amorphous Si3N4 with 4.3 NH2 and 4.3 NH per nm², reaction N-H* + Ru(EtCp)2 → N-Ru(EtCp)* + EtCpH (Ru(EtCp)2 = bis(ethylcyclopentadienyl)ruthenium) at a full inhibitor layer of benzotriazole (bound by benzotriazole + NH2* → C6H4N3* + NH3; 3.4 per nm²), 1.16 nm² cell, gas at 10 Pa
functional: transition-state theory on rev-vdW-DF2//r2SCAN+rVV10
remark: not checked against measurements; a structure isn't fully relaxed; from a constrained structure, not a true saddle; its edge-sharing tetrahedra may be unusually reactive; one patch of a glass that a learned potential made; the slab has a lower form; with estimated vibrations
Arrhenius activation energy of the reaction from the adsorbed state (250 °C): 6.38 eV
log10 of the rate constant of the reaction from the adsorbed state in s⁻¹ (250 °C): -48.5
log10 of the reaction probability per collision (250 °C): -61.8

non-crystalline RuO₂ skin on Ru(0001) carrying 3.8 OH groups per nm² (native oxide of ruthenium, modelled), reaction [C4H9S]* + Ru(tmm)(CO)3 → [C4H9S]Ru(tmm)(CO)2* + CO (Ru(tmm)(CO)3 = tricarbonyl(trimethylenemethane)ruthenium) at a full inhibitor layer of butanethiol (bound by BuSH + OH* → C4H9S* + H2O; 3.8 per nm²), less one molecule per cell,, in-plane cell area 1.57 nm², pressure of the gas 10 Pa
functional: transition-state theory on r2SCAN+rVV10
remark: not checked against measurements; an unconfirmed saddle; one patch of a glass that a learned potential made; the reference layer relaxed to a lower form; with estimated vibrations
Arrhenius activation energy of the reaction from the adsorbed state (250 °C): 1.98 eV
log10 of the prefactor of the reaction from the adsorbed state in s⁻¹ (250 °C): 12.4
log10 of the rate constant of the reaction from the adsorbed state in s⁻¹ (250 °C): -6.6
log10 of the reverse rate constant in s⁻¹ (250 °C): 5.2

a-HfO₂ with an OH site density of 6.7 sites/nm², reaction O-H* + Ru(tmm)(CO)3 → O-Ru(CO)3(tmm·H)* (Ru(tmm)(CO)3 = tricarbonyl(trimethylenemethane)ruthenium) at a full inhibitor layer of butylphosphonic acid (bound by BuPO3H2 + OH* → PC4H10O3* + H2O; 3.3 per nm²), less one molecule per cell,, in-plane cell area 1.19 nm², pressure of the gas 10 Pa
functional: transition-state theory on rev-vdW-DF2//r2SCAN+rVV10
remark: not checked against measurements; from a constrained structure, not a true saddle; one patch of a glass that a learned potential made; the true top may be higher; with estimated vibrations
Arrhenius activation energy of the reaction from the adsorbed state (250 °C): 1.25 eV
log10 of the rate constant of the reaction from the adsorbed state in s⁻¹ (250 °C): -0.1
log10 of the forward rate per site in s⁻¹, ignoring the reverse reaction (250 °C): -6.2

amorphous Al2O3 with 7.2 OH per nm², reaction O-H* + MoO2Cl2 → O-MoO2Cl* + HCl at a full inhibitor layer of bis(dimethylamino)dimethylsilane (bound by SiMe2(NMe2)2 + H* → SiC4H12N* + C2H7N; 1.8 per nm²), less one molecule per cell,, 1.11 nm² cell, gas at 10 Pa
functional: transition-state theory on optB88-vdW//r2SCAN+rVV10
remark: not checked against measurements; one patch of a glass that a learned potential made; the slab has a lower form; with estimated vibrations
Arrhenius activation energy of the reaction from the adsorbed state (400 °C): 0.65 eV
log10 of the rate constant of the reaction from the adsorbed state in s⁻¹ (400 °C): 8.3
log10 of the reverse rate constant in s⁻¹ (400 °C): 8.5
Arrhenius activation energy of desorption of the gaseous product (400 °C): 0.49 eV
log10 of the rate constant of desorption of the gaseous product in s⁻¹ (400 °C): 11.8
log10 of the reaction probability per collision (400 °C): -0.1

SiOCH, modeled as methylated amorphous SiO₂ with 2.8 Si-CH₃ and 1.4 OH per nm², reaction [CHO2]* + Ru(EtCp)2 → EtCp* + [CHO2]Ru(EtCp) (Ru(EtCp)2 = bis(ethylcyclopentadienyl)ruthenium) at a full inhibitor layer of HCOOH (bound by HCOOH + OH* → CHO2* + H2O; 1.4 per nm²), in-plane cell area 1.45 nm², pressure of the gas 10 Pa
functional: transition-state theory on HSE06-D3(BJ)//r2SCAN+rVV10
remark: not checked against measurements; from a constrained structure, not a true saddle; one patch of a glass that a learned potential made; the slab may have a lower form; with estimated vibrations
Arrhenius activation energy of the reaction from the adsorbed state (250 °C): 3.60 eV
log10 of the rate constant of the reaction from the adsorbed state in s⁻¹ (250 °C): -21.5
log10 of the reverse rate constant in s⁻¹ (250 °C): 2.8
log10 of the reaction probability per collision (250 °C): -33.3

bare W(110), reaction HfCp(NMe2)3 → C11H22HfN3* + H* (by C-H scission; HfCp(NMe2)3 = (cyclopentadienyl)tris(dimethylamido)hafnium) at a full inhibitor layer of bis(dimethylamino)dimethylsilane (bound by SiMe2(NMe2)2 → SiC4H12N* + C2H6N*; 1.3 per nm²), less one molecule per cell,, 1.48 nm² cell, gas at 10 Pa
functional: transition-state theory on rev-vdW-DF2//r2SCAN+rVV10
remark: not checked against measurements; an unconfirmed saddle; with estimated vibrations
Arrhenius activation energy of the reaction from the adsorbed state (250 °C): 0.48 eV
log10 of the rate constant of the reaction from the adsorbed state in s⁻¹ (250 °C): 8.5
log10 of the reverse rate constant in s⁻¹ (250 °C): 4.7
log10 of the reaction probability per collision (250 °C): 0.0

bare Ru(0001) surface, reaction RuCp2 → C10H9Ru* + H* (by C-H scission; RuCp2 = bis(cyclopentadienyl)ruthenium) at a full inhibitor layer of aniline (bound by aniline → C6H6N* + ½ H2; 1.9 per nm²), less one molecule per cell,, in-plane cell area 1.57 nm², pressure of the gas 10 Pa
functional: transition-state theory on rev-vdW-DF2//r2SCAN+rVV10
remark: not checked against measurements; with estimated vibrations
Arrhenius activation energy of the reaction from the adsorbed state (250 °C): 0.79 eV
log10 of the rate constant of the reaction from the adsorbed state in s⁻¹ (250 °C): 5.5
log10 of the reverse rate constant in s⁻¹ (250 °C): 8.0
log10 of the reaction probability per collision (250 °C): 0.0

bare Co(0001) surface, reaction Ru(EtCp)2 → C14H17Ru* + H* (by C-H scission; Ru(EtCp)2 = bis(ethylcyclopentadienyl)ruthenium) at a full inhibitor layer of aniline (bound by aniline → C6H6N* + ½ H2; 2.0 per nm²), in-plane cell area 1.47 nm², pressure of the gas 10 Pa
functional: transition-state theory on rev-vdW-DF2//r2SCAN+rVV10
remark: not checked against measurements; the inhibitors move aside, over an unknown barrier; with estimated vibrations
Arrhenius activation energy of the reaction from the adsorbed state (250 °C): 0.99 eV
log10 of the rate constant of the reaction from the adsorbed state in s⁻¹ (250 °C): 3.6
log10 of the reverse rate constant in s⁻¹ (250 °C): 4.1
log10 of the reaction probability per collision (250 °C): -6.1

bare Cu(111) surface, reaction [CH3S]* + Ru(tmm)(CO)3 → [CH3S]Ru(tmm)(CO)2* + CO (Ru(tmm)(CO)3 = tricarbonyl(trimethylenemethane)ruthenium) at a full inhibitor layer of methanethiol (bound by MeSH → CH3S* + ½ H2; 6.1 per nm²), less one molecule per cell,, in-plane cell area 1.48 nm², pressure of the gas 10 Pa
functional: transition-state theory on rev-vdW-DF2//r2SCAN+rVV10
remark: not checked against measurements; an unconfirmed saddle; with estimated vibrations
Arrhenius activation energy of the reaction from the adsorbed state (250 °C): 1.73 eV
log10 of the rate constant of the reaction from the adsorbed state in s⁻¹ (250 °C): -3.6
log10 of the reverse rate constant in s⁻¹ (250 °C): 3.2
log10 of the reaction probability per collision (250 °C): -15.4

bare tetragonal W2N(001), of the β-Mo2N type, reaction MoO2Cl2 → MoO2Cl* + Cl*, in-plane cell area 1.46 nm², pressure of the gas 10 Pa
functional: transition-state theory on optB88-vdW//r2SCAN+rVV10
remark: r2SCAN+rVV10 missed its lab check on sticking probabilities; a lower path may exist; its electronic state is in doubt; the slab has a lower form
Arrhenius activation energy of the reaction from the adsorbed state (250 °C): 0.44 eV
log10 of the rate constant of the reaction from the adsorbed state in s⁻¹ (250 °C): 8.7
log10 of the forward rate per site in s⁻¹, ignoring the reverse reaction (250 °C): 4.2

hydroxylated hexagonal La₂O₃(0001) (10.0 OH/nm²), reaction O-H* + SiMe3(NMe2) → O-SiMe3* + HNMe2 (SiMe3(NMe2) = (dimethylamino)trimethylsilane), in-plane cell area 1.20 nm², pressure of the gas 10 Pa
functional: transition-state theory on r2SCAN+rVV10
remark: this method missed its lab check on sticking probabilities; the slab has a lower form; the surface has many forms, and lower ones may exist
Arrhenius activation energy of the reaction from the adsorbed state (250 °C): 0.95 eV
log10 of the prefactor of the reaction from the adsorbed state in s⁻¹ (250 °C): 10.7
log10 of the rate constant of the reaction from the adsorbed state in s⁻¹ (250 °C): 1.5
log10 of the reverse rate constant in s⁻¹ (250 °C): -8.3
log10 of the reaction probability per collision (250 °C): -9.9

a-Ta₂O₅ with an OH site density of 4.7 sites/nm², reaction C5H13O2Si* + H2 → C5H14O2Si + H* at a full inhibitor layer of trimethoxy(propyl)silane (bound by Si(nPr)(OMe)3 + H* → SiC5H13O2* + CH4O; 1.6 per nm²), in-plane cell area 1.27 nm², pressure of the gas 10 Pa
functional: transition-state theory on r2SCAN+rVV10
remark: this method missed its lab check on layers' densities and losses; one patch of a glass that a learned potential made; the slab has a lower form
Arrhenius activation energy of the reaction from the adsorbed state (250 °C): 2.31 eV
log10 of the prefactor of the reaction from the adsorbed state in s⁻¹ (250 °C): 11.2
log10 of the rate constant of the reaction from the adsorbed state in s⁻¹ (250 °C): -11.0
log10 of the reverse rate constant in s⁻¹ (250 °C): 3.5
Arrhenius activation energy of desorption of the gaseous product (250 °C): 1.07 eV
log10 of the prefactor of desorption of the gaseous product in s⁻¹ (250 °C): 19.1

bare Mo(110) surface, reaction [C8H17S]* + MoCl5 → Cl* + [C8H17S]MoCl4* at a full inhibitor layer of 1-octanethiol (bound by OctSH → C8H17S* + ½ H2; 5.9 per nm²), in-plane cell area 1.54 nm², pressure of the gas 10 Pa
functional: transition-state theory on optB88-vdW//r2SCAN+rVV10
remark: not checked against measurements; from a constrained structure, not a true saddle; the adsorbed precursor is ionized, so this holds only at about one per cell; the top may be a constrained point on the way into the layer; with estimated vibrations
Arrhenius activation energy of the reaction from the adsorbed state (400 °C): 3.34 eV
log10 of the rate constant of the reaction from the adsorbed state in s⁻¹ (400 °C): -12.6

a-TiO₂ with an OH site density of 4.1 sites/nm², reaction O-H* + HfCp(OMe)3 → O-Hf(C5H5)(OMe)2* + MeOH (HfCp(OMe)3 = (cyclopentadienyl)trimethoxohafnium), in-plane cell area 1.46 nm², pressure of the gas 10 Pa
functional: transition-state theory on HSE06-D3(BJ)//r2SCAN+rVV10
remark: r2SCAN+rVV10 missed its lab check on sticking probabilities; one patch of a glass that a learned potential made; with estimated vibrations
Arrhenius activation energy of the reaction from the adsorbed state (250 °C): 0.33 eV
log10 of the rate constant of the reaction from the adsorbed state in s⁻¹ (250 °C): 9.5
log10 of the reverse rate constant in s⁻¹ (250 °C): 7.7
log10 of the reaction probability per collision (250 °C): 0.0

clean TiN(100) surface, reaction TiCl4 → TiCl3* + Cl* at a full inhibitor layer of acetic acid (bound by AcOH → C2H3O2* + ½ H2; 5.6 per nm²), less one molecule per cell,, in-plane cell area 1.78 nm², pressure of the gas 10 Pa
functional: transition-state theory on optB88-vdW//r2SCAN+rVV10
remark: not checked against measurements; from a constrained structure, not a true saddle; with estimated vibrations
Arrhenius activation energy of the reaction from the adsorbed state (250 °C): 0.56 eV
log10 of the rate constant of the reaction from the adsorbed state in s⁻¹ (250 °C): 7.7
log10 of the reverse rate constant in s⁻¹ (250 °C): 11.3
log10 of the forward rate per site in s⁻¹, ignoring the reverse reaction (250 °C): 4.2

bare Pt(111), reaction MoCl5 → MoCl4* + Cl* at a full inhibitor layer of acetic acid (bound by AcOH → C2H3O2* + ½ H2; 7.2 per nm²), 1.67 nm² cell, gas at 10 Pa
functional: transition-state theory on r2SCAN+rVV10
remark: not checked against measurements; a surface atom is drawn up, over an unknown barrier; an inhibitor lifts off the surface, over an unknown barrier; an unconfirmed saddle; each molecule is taken to wait as the bound ion; includes a rearrangement of the surface; the adsorbed precursor is ionized, so this holds only at about one per cell; the inhibitors move aside, over an unknown barrier; with estimated vibrations
Arrhenius activation energy of the reaction from the adsorbed state (400 °C): 2.25 eV
log10 of the prefactor of the reaction from the adsorbed state in s⁻¹ (400 °C): 11.9
log10 of the rate constant of the reaction from the adsorbed state in s⁻¹ (400 °C): -4.9
log10 of the forward rate per site in s⁻¹, ignoring the reverse reaction (400 °C): -7.2

Si₀.₅Ge₀.₅(100)-(2×1):Cl (1 Cl per dimer atom), reaction BCl3 → BCl2* + Cl* (with further changes of bonds, opening one of the surface's Si-Ge bonds), in-plane cell area 1.22 nm², pressure of the gas 10 Pa
functional: transition-state theory on rev-vdW-DF2//r2SCAN+rVV10
remark: this method missed its lab check on sticking probabilities; one random arrangement of the alloy
Arrhenius activation energy of the reaction from the adsorbed state (250 °C): 1.71 eV
log10 of the rate constant of the reaction from the adsorbed state in s⁻¹ (250 °C): -4.9
log10 of the forward rate per site in s⁻¹, ignoring the reverse reaction (250 °C): -14.7

wurtzite CoO(0001) with 5.7 bridging OH per nm² (a model of native cobalt oxide), reaction O-H* + HfCl4 → O-HfCl3* + HCl at a full inhibitor layer of acetylacetone (enol) (bound by Hacac + OH* → C5H7O2* + H2O; 2.8 per nm²), in-plane cell area 1.40 nm², pressure of the gas 10 Pa
functional: transition-state theory on HSE06-D3(BJ)//r2SCAN+rVV10
remark: not checked against measurements; from a constrained structure, not a true saddle; the products lie above the transition state; with estimated vibrations
Arrhenius activation energy of the reaction from the adsorbed state (250 °C): 0.83 eV
log10 of the rate constant of the reaction from the adsorbed state in s⁻¹ (250 °C): 5.1
log10 of the reaction probability per collision (250 °C): 0.0

amorphous MoO₃ with 4.1 OH/nm² (model of the native oxide on Mo), reaction Si(nPr)(OMe)3 → Si(nPr)(OMe)2* + OMe* (Si(nPr)(OMe)3 = trimethoxy(propyl)silane), in-plane cell area 1.46 nm², pressure of the gas 10 Pa
functional: transition-state theory on optB88-vdW//r2SCAN+rVV10
remark: r2SCAN+rVV10 missed its lab check on sticking probabilities; from a constrained structure, not a true saddle; one patch of a glass that a learned potential made; with estimated vibrations
Arrhenius activation energy of the reaction from the adsorbed state (250 °C): 0.74 eV
log10 of the rate constant of the reaction from the adsorbed state in s⁻¹ (250 °C): 4.7
log10 of the reverse rate constant in s⁻¹ (250 °C): 2.6
log10 of the forward rate per site in s⁻¹, ignoring the reverse reaction (250 °C): 0.1